orthorhombic Cr3B4(100) slab (Immm), slab thickness = 7.2 Å
functional: r²SCAN
remark: doubtful
calculated Eg: 0.0 eV
measured: bulk Cr3B4 (Immm): band gap 0 eV (metallic, no gap)